Computed values

Compound & Symmetry & System & Method & Remark & Result \\
\hline
zircon-type ZrSiO$_4$ & - & P$_\text{Si}$–V$_\text{Zr}$, charge 0, spin 1/2, about C1 symmetry, nucleus: Zr with 8 O at 2.12 to 2.28 Å, 4.22 Å from the atom with the most spin & HSE06 & this charge is never the stable one; the isotropic part lacks core polarization & axial hyperfine parameter b of ⁹¹Zr (defined by A∥ = a + 2b) -0.15 MHz \\
amorphous SiO$_2$ with 4.1 OH/nm² & - & band of the O-H stretch of hydrogen-bonded OH bonded to Si (the 3rd highest in wavenumber of 3 such; one mode per cell) at the reacting site after the step O-H* + SiMe3(OEt) → O-SiMe2(OEt)* + CH4, cell area 1.5 nm² & PBEsol & one small patch, and a learned potential made the glass; the product may have lower forms & mean internuclear distance r of the bonds taking part in the stretch 1.017 Å \\
amorphous Al2O3 with 7.2 F per nm² & - & reacted SiHCl3 (split into Cl2HSi (on O) and Cl (on Al)), coverage 0.90 per nm² & r²SCAN on r²SCAN+rVV10 geometries & one small patch, and a learned potential made the glass; the surface is metastable, as it has a lower form; other products may be lower & E$_{vac}$(with adsorbate) − E$_{vac}$(without adsorbate) 0.52 eV \\
polar orthorhombic (Pca21) Hf0.5Zr0.5O2 with Sr on 3.12% of the cation sites and compensating vacancies on 1.56% of the O sites & - & (001) film at -2% biaxial strain, one quasi-random Zr16Hf15SrO63 cell, lowest unconstrained path found for polarization reversal in 32 formula units & r²SCAN+rVV10 & - & volume per cation at the transition state 32.94 Å^3; calculated band-gap energy (at the transition state) 4.22 eV \\
bare Pt(111) & - & surface Pt atom (bonded to 9 Pt, and to Si of the adsorbate; 0.1 Å above the adsorbate-free surface's top heavy atom) beside reacted SiHCl3 (split into Cl3Si (on Pt) and H (on Pt)), coverage 0.94 per nm² & RPBE ΔSCF on r²SCAN+rVV10 geometries & its lab check passed, but had no case like this; other products may be lower & Pt 4f7/2 BE (vs. E$_F$, one-point calibration to experiment) 71.67 eV; Pt 4f7/2 chemical shift referenced to the substrate's own Pt 4f7/2 line 0.61 eV \\
Ge(100)-(2×1) with every dimer capped by one SH and one H, the SH groups aligned on one side of the row & - & adsorbed product of the step S-H* + Hf(NMe2)4 → S-Hf(NMe2)3* + HNMe2, surface coverage 0.78 nm⁻² & r²SCAN on r²SCAN+rVV10 geometries & the product may have lower forms & E$_{vac}$(with adsorbate) − E$_{vac}$(without adsorbate) -0.76 eV \\
Al7BN8 & Cm & Nb on Al's site, an ordered alloy, on the 4b site with 4 N neighbours at a mean 1.90 Å & r2SCAN & - & nearest-neighbour distance d$_{NN}$ of Nb (neighbour: N), charge +2 1.85 Å; magnitude of the Nb displacement from its lattice site for defect charge +2 0.11 Å; nearest-neighbour distance d$_{NN}$ of Nb (neighbour: N), charge +1 1.98 Å; magnitude of the Nb displacement from its lattice site for defect charge +1 0.13 Å; nearest-neighbour distance d$_{NN}$ of Nb (neighbour: N), charge -2 2.11 Å; magnitude of the Nb displacement from its lattice site for defect charge -2 0.34 Å \\
Ge adatom on Ir(100) & - & - & transition-state theory on RPBE with r²SCAN+rVV10's prefactor & the same calculation in r2SCAN+rVV10 missed its lab check on barriers; the prefactor is assumed, and may be tenfold off & adatom-surface atom exchange rate per path at 25 °C 9.4e-11 s⁻¹; adatom-surface atom exchange rate per path at 100 °C 3.3e-06 s⁻¹; adatom-surface atom exchange rate per path at 250 °C 0.51 s⁻¹; adatom-surface atom exchange rate per path at 400 °C 390 s⁻¹ \\
m-ZrO$_2$ & - & Nb$_\text{Zr}$–Sc$_\text{Zr}$, charge -1, spin 1/2, about C1 symmetry, nucleus: O with 1 Nb at 2.13 Å and 3 Zr at 2.16 to 2.28 Å, 2.13 Å from the atom with the most spin & HSE06 & - & isotropic hyperfine parameter a for ¹⁷O 1.61 MHz; anisotropic ¹⁷O hyperfine coupling constant b (A∥ = a + 2b) -2.54 MHz; local spin population from Voronoi analysis 0.023 electrons; site-projected net spin of p character (PAW sphere) 0.001 electrons \\
a-In–Ga–Zn–O with cation ratio In:Ga:Zn = 4:1:1 & - & In atom (bonded to 6 O; 3.99 Å from the defect) at interstitial H (charge -1; as H on metal; nearest metals In at 1.8 Å, In at 3.1 Å, In at 3.4 Å, In at 3.5 Å and In at 3.5 Å) & r2SCAN & such values missed their lab check, which had only other elements; a learned potential made the glass; usually not the lowest form at this charge & C_Q (e²qQ/h) of ¹¹⁵In 226 MHz; quadrupolar asymmetry parameter η$_Q$ 0.32 \\
SiH$_3$(NiPr$_2$) adsorbed on the clean Cu$_2$O(111) surface & - & 0.81 intact molecules per nm² & r²SCAN+rVV10 & at best metastable, as a reacted form is lower in r2SCAN+rVV10 & closest bonding distance of adsorbate Si to surface Cu 2.56 Å; closest bonding distance of adsorbate H to surface Cu 1.54 Å; largest change in Si–H bond distance upon adsorption 0.114 Å; largest change in Si–N bond distance upon adsorption -0.019 Å \\
m-HfO$_2$ & - & La$_\text{Hf}$–Cu$_\text{i}$, μ$_{tot}$(q = 0) = 0 μB, μ$_{tot}$(q = -1) = 1 μB, q = 0 in a metastable atomic configuration & r2SCAN & one charge is never the lowest (negative U); the host also self-traps holes; such values missed their lab check & photoluminescence linewidth at 0 K for recombination of a valence-band hole with the defect in charge state -1 0.54 eV \\
RuCl3 + CH3Cl abstraction channel of the gas-phase RuCl4 + CH3 reaction & - & - & r²SCAN-D4//ωB97X-D3(BJ) & the same calculation in ωB97M-V missed its lab check on activation energies; a ground state's spin is unsure & quartet-path enthalpy barrier at 298 K measured from the separated reactants -55.7 kJ mol⁻¹ \\
interstitial oxygen in amorphous indium gallium zinc oxide (In:Ga:Zn = 1:4:1) & - & at a site where it rests at charge 0 as a peroxide ion, with O bonded to Ga at 2.06 Å, In at 2.26 Å, Zn at 2.29 Å, and O bonded to Ga at 1.97 Å, In at 2.17 Å, Fermi level at the conduction band minimum, against ½O2 & HSE06 (relaxed in HSE06) & a learned potential made the glass; not checked against measurements, and a related check on crystals missed; one site in one model & defect formation energy E^f[X^q] for q = -2 -1.32 eV \\
adsorbed SiHCl$_3$ on Rh(100) & - & - & rev-vdW-DF2 & some starts fell apart, so it may be short-lived & shortest interfacial Cl–Rh bond, adsorbate Cl to surface Rh 2.67 Å; maximum Cl-Si bond length within the adsorbate 2.06 Å; r(Si–H) within the adsorbate 1.48 Å \\
first transition state in the aqueous cleavage of the Ge-O bond of Ge(GeH3)(OH)2-OGeH3 (a cluster model of germanium's native oxide) by F⁻ & - & 3 further explicit waters, etchant at 1 mol/L, associative path; at this point: Ge-F forms & B3LYP-D4/C-PCM & - & Ge-O bond distance (bond to the leaving group) 1.821 Å; imaginary frequency magnitude 76 cm^-1; incipient Ge–F bond length 2.497 Å; bond angle between the attacking and departing groups 171 deg \\